Simulation summary

| Compound | Symmetry | System | Functional | Rigidity modulus [GPa] | Elastic modulus [GPa] |
|---|---|---|---|---|---|
| BiGdF$_{6}$ | Pmc2$_{1}$ | - | r2SCAN | 44 | 118 |
| HfRaO$_{3}$ | Pm$\bar{3}$m | - | r2SCAN | 108 | 267 |
| FeBeB | Pnma | - | r2SCAN | 182 | 428 |
| Li4UO5 | I4/m | - | r2SCAN | 55 | 137 |
| SiPN$_{3}$ | C2/m | - | r2SCAN | 237.3 | 560 |
| orthorhombic NiMo$_{2}$B$_{2}$ | - | - | r2SCAN | 195.4 | 486 |
| Be$_{22}$Re | Fd$\bar{3}$m | - | r2SCAN | 163 | 353 |
| HgAg$_{2}$GeTe$_{4}$ | I$\bar{4}$ | - | r2SCAN+rVV10 | 14 | 37 |
| Li7PbBi | P3m1 | no spin | r2SCAN | 22 | 51 |
| NiKBO$_{3}$ | P2$_{1}$3 | - | r2SCAN+U | 25 | 68 |
| LaCoAl2 | Cmcm | - | r2SCAN | 44 | 109 |
| Ga$_{5}$Ni$_{7}$Tb$_{6}$ | Cm | - | PBE | 25 | 69 |
| Bi$_{2}$Au$_{3}$Rb$_{2}$Cs | R$\bar{3}$m | - | r2SCAN+rVV10 | 10 | 26 |
| Rh$_{3}$GdB | Pm$\bar{3}$m | - | r2SCAN | 89.3 | 232 |
| In$_{3}$Ru | P4$_{2}$/mnm | - | r2SCAN | 54 | 135 |
| O1-CoO$_{2}$ | P$\bar{3}$m1 | - | r2SCAN+U | 35 | 87 |
| Bi$_{2}$MgSrCs$_{2}$ | P2$_{1}$/m | - | r2SCAN+rVV10 | 13 | 33 |
| double perovskite TaAlSr$_{2}$O$_{6}$ | Fm$\bar{3}$m | - | PBE | 106 | 262 |
| Rh8Zn5Te5 | I4/m | - | r2SCAN | 24 | 68 |
| ThP$_{2}$ | Pnma | - | r2SCAN | 59 | 149 |
| ScMgPd2 | Fm-3m | - | r2SCAN | 33 | 90 |
| Sc$_{2}$GeF$_{8}$ | Pm | - | r2SCAN+rVV10 | 30 | 77 |
| Cu$_{3}$BiS$_{3}$ | R3c | - | r2SCAN | 19 | 51 |
| BaNi$_{3}$V$_{2}$O$_{10}$H$_{2}$ | R$\bar{3}$m | - | r2SCAN | 41 | 110 |
| MoAlSi | P3212 | no spin | r2SCAN | 131 | 320 |
| IrPt2B2 | R3m | - | r2SCAN | 21.5 | 63 |
| Ba$_{5}$O$_{10}$H$_{2}$ | C2 | - | r2SCAN | 27 | 70 |
| Be$_{4}$YKN$_{4}$ | P4/mcc | - | r2SCAN+rVV10 | 74 | 186 |
| C14 Ni$_{3}$Ta$_{2}$Si | - | - | PBE | 113 | 290 |
| IrRu$_{3}$Gd$_{2}$ | P6$_{3}$/mmc | - | r2SCAN | 41 | 114 |
| ScNi4P2 | P42/mnm | - | r2SCAN | 80.2 | 211 |
| AlSc$_{2}$B$_{2}$ | Cmmm | - | r2SCAN | 119 | 272 |